DFT results

Task: estimate the DFT (LDA) result for Hf₀.₅Zr₀.₅O₂:(Sc,H) in the polar Pca2₁ phase, 6.25% cation-site Sc and 3.12% anion-site H (zero external stress, one Hf₁₅Zr₁₅Sc₂O₆₂H₂ SQS supercell, one domain, index 1 for the long axis and 3 for the polar axis, pointing along P relative to fluorite) (remark: not checked against measurements).
Answer: 33 component of the piezoelectric stress tensor e -1.47 C/m², 31 component of the piezoelectric stress tensor e -1.10 C/m², 32 component of the piezoelectric stress tensor e -1.45 C/m², 15 component of the piezoelectric stress tensor e -0.16 C/m² and 24 component of the piezoelectric stress tensor e 0.66 C/m²

Q: What does r2SCAN+rVV10 give for the reaction AsH2C(CH3)3(g) → AsHC(CH3)3* + H* (dissociative adsorption; AsHC(CH3)3 goes to the Ge atom and H to the Sn atom) at the two atoms of one dimer (bare Ge and bare Sn) on otherwise H-covered Ge(001)-2×1 (2.56 nm² cell)?
A: The ZPE correction to the activation barrier, relative to the adsorbed state is -0.09 eV, the zero-point energy correction to the transition-state energy relative to the separated reactants is -0.07 eV, the zero-point energy correction to the adsorption energy before reaction is 0.02 eV and the zero-point correction to ΔE_rxn, from the separated reactants to the product is -0.02 eV.

Q: What does RPBE give for diffusion of the Mo self-interstitial along the coincidence interface of tetragonal MoSi2(110) with Ru(0001) (matched at 7:19 surface cells, rotated by 4.2°, Ru strained by 1.6% and 1.3%) (remark: the same calculation in r2SCAN missed its lab check; an idealized interface; metastable, as the host can rebuild around the defect; the defect's lowest form includes an antisite, and might come apart; a path might leave an antisite behind)?
A: The migration activation energy E_a,m parallel to [1̄11] is 2.23 eV, the in-plane diffusion barrier ⊥ [1̄11] is 2.23 eV, the minimum migration barrier over directions, relative to the bulk value is 0.97 eV and the migration barrier in the easiest direction minus the bulk's, plus the segregation energy is -2.34 eV.

Task: estimate the DFT (r2SCAN) result for Ag solute at the Σ5(310)[001] STGB in fcc Ir (1 solute atom per 0.94 nm²) (remark: not checked against measurements).
Answer: FS segregation energy with the solute in its most stable site on either fracture surface, substitutional site in bulk Ir as zero (negative = bound) -2.29 eV

Q: What does PBEsol ΔSCF on r2SCAN+rVV10 geometries give for a surface Ru atom (bonded to 9 Ru, and to I of the adsorbate; 1.2 Å below the adsorbate-free surface's top heavy atom) beside intact adsorbed HI on (2×2)-O_hcp/Ru(0001) at θ_O = 0.25 (adsorbate coverage of 0.99 per nm²) (remark: its lab check passed, but had no case like this; at best metastable, as a reacted form is lower)?
A: The binding energy of the Ru 3d5/2 photoemission line (zero at the Fermi level, calibrated using one measured line) is 279.64 eV and the Ru 3d5/2 CLS relative to the substrate component is -0.35 eV.

Q: What does r2SCAN+rVV10 give for an O atom (in C2H6AlO; bonded to H and Al) of the adsorbed product of the step O-AlEt2* + H2O → O-AlEt(OH)* + C2H6 (earlier: AlEt3 monomer binds at O-H and loses Et as C2H6) on a-Ta₂O₅ (4.7 OH/nm²) (adsorbate coverage of 0.79 per nm²) (remark: one small patch, and a learned potential made the glass; the surface is metastable, as it has a lower form; the product may have lower forms)?
A: The bonded O–H distance is 0.96 Å, the bonded O–Al distance is 1.72 Å and the height z (z = 0 at the top heavy atom of the adsorbate-free surface) is -0.1 Å.

Task: estimate the DFT (r2SCAN) result for an O atom (bonded to 2 In and 1 Ga; 2.49 Å from the defect) at an O vacancy with one H 3.0 Å away (charge +1; as H on metal; the missing O was bonded to 2 In and 2 Ga; the metals nearest to the vacant site are In at 2.2 Å, Ga at 2.4 Å, Ga at 2.4 Å, In at 2.8 Å and Ga at 3.4 Å) in a-In-Ga-O (cation ratio In:Ga = 1:1) (remark: such values missed their lab check; a learned potential made the glass).
Answer: electric quadrupole coupling constant C_Q of the O-17 nucleus 5.33 MHz and asymmetry η_Q of the quadrupole coupling tensor 0.49

Q: What does hybrid DFT (HSE06) give for a Ge_{Si}-C_{Si} pair in α-quartz silicon dioxide in P3₂21, trigonal (spin-polarized, total moment 1 μB at charge state +1 and 0 μB at charge state 0)?
A: The trap level E_t − E_v (+1/0) is 0.79 eV and the trap depth E_c − E_t (+1/0) is 7.03 eV.

Q: What does r2SCAN+rVV10//rev-vdW-DF2 give for SiHCl2 adsorbed on Si-terminated PtSi(011) (axes b < a < c) precovered with 15.8 Si per nm² (1.58 nm² cell) (remark: the same calculation in rev-vdW-DF2 missed its lab check on clean surfaces; the surface itself rearranges; the layer rearranges into a higher form than its reference, and a lower one may exist; the search may have missed a lower arrangement of the layer)?
A: The formation energy relative to HCl(g), SiH₄(g) and H₂(g) is -2.40 eV and the change in adsorbate binding energy from the clean surface (positive = weakened, negative = strengthened) is 0.45 eV.

Task: estimate the PBEsol on r2SCAN+rVV10 geometries result for a zero-bias junction of FE Hf₀.₅Zr₀.₅O₂(001) (Pca2_1) with Ti-terminated TiN(111) on both sides (8 cation planes thick, ordered alloy, rock-salt TiN strained to fit the film, abrupt single-domain model, polarization counted from cubic fluorite, with W in place of the metal of the electrode's first plane at its top interface, at the bottom electrode) (remark: the same calculation in r2SCAN+rVV10 missed its lab check; includes any change in the interface's bonding).
Answer: ΔΦ_B for electrons (P away from electrode − P toward electrode) 0.49 eV

Q: What does ωB97M-V/C-PCM//B3LYP-D4 give for the Ti-O bond-breaking step in the wet etch of TiF₃-OSi(OH)₃ (cluster model of Ti silicate) by aqueous HF with H₃O⁺ (explicit solvation by 3 extra waters, 1 molar etchant in preassociated form, bond from metal to entering group formed first) (remark: this method missed its lab check; includes the metal's uptake of water; the metal may hold too few waters; forms with a further bridge, which can be much lower, were left out)?
A: The complexation free energy at 25 °C (reactant complex minus separated reactants) is -24.1 kJ mol⁻¹, the Gibbs free energy of the first transition state (Ti-F bond formation and H transfer) relative to the separated reactants at 25 °C is 7.4 kJ mol⁻¹, the G_rel of the 1st intermediate (intact bond, new metal-bound group other than H2O, T = 25 °C, referenced to separated reactants) is -32.2 kJ mol⁻¹, the G_rel of the 2nd TS (H transfer, 25 °C, reference: reactants at infinite separation) is -26.1 kJ mol⁻¹, the free energy of intermediate 2, with the bond unbroken and a new non-aqua ligand on the metal centre, relative to the isolated reactants at 25 °C is -40.2 kJ mol⁻¹ and the relative Gibbs energy of TS3 (Ti-O scission, 25 °C, separated reactants = 0) is -1.7 kJ mol⁻¹.

Q: What does HISS + one-dimensional multiphonon theory with HSE06 coupling give for Rh on Ga's site in CuAu-I ordered InGaAs2 in P-4m2 (net spin 1 μB at charge +1 and 2 μB at charge 0) (remark: the spin is unsure; from an extrapolated curve; such values missed their lab check badly, and real capture can be far faster)?
A: The σ_p(T = 300 K) for direct multiphonon capture of a hole at a defect of charge 0 is 4.5e-14 cm².

Task: estimate the r2SCAN on r2SCAN+rVV10 geometries result for an N atom (bonded to 2 C and Si) of intact adsorbed SiH3(NiPr2) on clean (100) facet of the cubic polymorph of TaN (distorted structure) (adsorbate coverage of 0.65 per nm²) (remark: the thin slab distorts; the surface is metastable, as it has a lower form; at best metastable, as a reacted form is lower; the hole is probably overscreened in this small cell).
Answer: Bader charge on core-ionised N, counting the hole's positive charge -1.32 e and ΔN_Bader of the adsorbate (core-hole state minus ground state, overestimates charge transfer) 0.44

Q: What does HSE06 on r2SCAN geometries give for a hydroxyl's O at interstitial H (charge +1) in amorphous InGaZnO_x (In/Ga/Zn molar ratio 2/1/2) (remark: such values missed their lab check; a learned potential made the glass; some sites aren't minima in HSE06; some sites include a lasting rearrangement of the glass)?
A: The mean absolute ¹⁷O NQCC (C_Q) for the 6 sites with a first coordination shell of 2 In and 1 Zn is 4.53 MHz, the mean absolute ¹⁷O NQCC (C_Q) for the 4 sites with a first coordination shell of 1 In and 1 Zn is 5.64 MHz and the mean absolute ¹⁷O NQCC (C_Q) for the 4 sites with a first coordination shell of 1 In and 2 Zn is 5.75 MHz.

Q: What does r2SCAN on HSE06 geometries give for a Ga_{Zr}-Cl_{O} pair in monoclinic zirconium dioxide (charge -1, spin 1/2, on the O site with 3 Zr at a mean 2.09 Å, about C1 symmetry, nucleus: Zr with 6 O at 2.12 to 2.29 Å and 1 Cl at 2.51 Å, with the most spin) (remark: hardly checked against measurements for such a metal; this charge is never the stable one; the orbital term is left out, and may be large; the isotropic part lacks core polarization; in a test radical the isotropic part was over 25% off the all-electron value)?
A: The ⁹¹Zr dipolar hyperfine term T (A∥ = a_iso + 2T) is -8.89 MHz.

Q: What does r2SCAN on HSE06 geometries give for Al on La's site next to Y on La's site in hexagonal La2O3 in P-3m1 (charge -1, spin 1/2, about Cs symmetry)?
A: The net unpaired spin on all aluminum atoms combined is 0.00 electrons, the net unpaired spin on all lanthanum atoms combined is 0.45 electrons, the net unpaired spin on all oxygen atoms combined is 0.44 electrons and the net unpaired spin on all yttrium atoms combined is 0.10 electrons.